First-principles data

Nd<sub>3</sub>O<sub>7</sub>Re (Cmcm, orthorhombic), (001)-oriented surface, outermost layer half a plane of NdRe, subsurface 2 O by r²SCAN (remark: 4f levels left out) => tensile surface stress averaged over directions 0.0 N/m
lithium hexafluoroniobate (R-3, rhombohedral), (10-14)-oriented surface, outermost layer half a plane of F, subsurface half a plane of F and LiNbF<sub>2</sub>, from the bulk band edges by r²SCAN => electron affinity 4.70 eV
thortveitite-type zinc pyrophosphate, vacancy on the oxygen sublattice, crystallographic position 8j, x/a = 0.22, y/b = 0.15, z/c = 0.22 by HSE (remark: further charges may be stable) => transition level above valence band (+2/0) 3.06 eV, transition level below conduction band (+2/0) 2.87 eV
Cd<sub>x</sub>Zn<sub>1−x</sub>Se (x = 0.636) (P6<sub>3</sub>mc, hexagonal), random-alloy phase by HSE => calculated band gap 1.83 eV
MgO<sub>6</sub>RuSr<sub>2</sub> (C2/m, monoclinic) by r²SCAN => formation energy -2.38 eV per atom
Cu2SiSeS2 (Imm2), Pm on Cu's site by r2SCAN with HSE06 band edges (remark: further charges may be stable; 4f levels left out) => transition level above valence band (+2/0) 1.06 eV, transition level below conduction band (+2/0) 0.20 eV
half-Heusler AlGeLi, vacancy on the aluminum sublattice, in the growth regime where the defect forms most readily by r2SCAN with HSE06 band edges (remark: further charges may be stable) => formation energy with Fermi level at valence band top (charge +1) 2.68 eV, formation energy with Fermi level at valence band top (charge -1) 2.43 eV, formation energy with Fermi level at valence band top (charge -2) 2.64 eV, formation energy with Fermi level at valence band top (charge -3) 3.06 eV
CsSm(CO3)2 (C2/c), Cs vacancy by r2SCAN with HSE06 band edges (remark: further charges may be stable) => unpaired electrons (charge 0) 1, unpaired electrons (charge -1) 0.00